Calculated properties

formula & symmetry & theory & result \\
\hline
CsNb4O10 & Cm & DFT (r2SCAN) & density 4.10 g/cm³; energy above competing phases 60 meV/atom; cohesive energy 6.44 eV/atom; states at Fermi level 0.17 per eV per atom \\
Ra₇H₁₂Cl₂ & P-6, #174 & DFT (r2SCAN) & calculated band gap 3.86 eV \\
CaLa₂ZrO₆ & P2₁/c, #14 & hybrid DFT (HSE06) & volume 14.5 Å³/atom \\
Sr₃TaO₆ & P2₁/c, #14 & DFT (r2SCAN) & density 5.88 g/cm³; energy above competing phases 83 meV/atom; cohesive energy 6.03 eV/atom; states at Fermi level 0.35 per eV per atom \\